First-principles data

| Compound | Case | Method | Remark | Shift of the valence band edge on doping (aligned at the host's cores) [eV] | Spectral weight kept by the valence band edge [%] | Share of the valence band edge on Sn [%] | Shift of the conduction band edge on doping (aligned at the host's cores) [eV] | Spectral weight kept by the conduction band edge [%] | Share of the conduction band edge on Sn [%] |
|---|---|---|---|---|---|---|---|---|---|
| Sn-doped InN (P63mc, 1.39% of In sites substituted, 4.5×10²⁰ cm⁻³) | neutral dopants in a periodic supercell, undoped r2SCAN lattice parameters, without SOC | LAK on r2SCAN geometries | not checked against measurements | -0.024 | 99 | 0.1 | -0.042 | 99 | 0.8 |